At the r2SCAN level, orthorhombic MgSc₂S₄ (magnesium scandium sulfide) (space group Cmmm) shows a ρ of 2.88 g cm⁻³, an energy relative to competing phases of 121 meV atom⁻¹ and an atomisation energy per atom of 5.02 eV per atom. At the r2SCAN level, MgFe10V6O24 (space group C2/m) shows a volume per atom of 11 A^3/atom. According to r2SCAN, monoclinic Sc₃S₄ (space group C2/m) has a modulus of rigidity of 50 GPa and a Young's modulus E of 122 GPa. According to r2SCAN, LiBiCu2Fe4O12 (space group Immm) has a volume per atom of 10 A^3/atom. According to r2SCAN, Ag2MgO2 (space group Ibam) has a ΔEf of -1.1 eV per atom. According to r2SCAN, rhombohedral Co₄Sn (space group R3̄m) has a ΔEf of 0.1 eV per atom. According to r2SCAN+U, cubic TlCu₃O₄ (space group Fm3̄m) has a resultant moment per magnetic site with spin orientations relaxed of 0.00 μ_B. At the HSE06 level, monoclinic Ac₅Ge₈ (space group C2/c) shows a calculated bandgap of 0.0 eV. At the r2SCAN level, monoclinic LaMgTiN₃ (space group Cc) shows a calculated bandgap of 0.9 eV. At the r2SCAN level, orthorhombic WFeB (210) (space group Pnma) shows an electron work function of 4.9 eV. According to r2SCAN, monoclinic SrCa₂In₂N₄ (space group P2₁/m) has a ΔEf of -0.7 eV per atom. At the r2SCAN level, orthorhombic BaAu₃GaS₄ (space group Pbca) shows a volume per atom of 26 A^3/atom.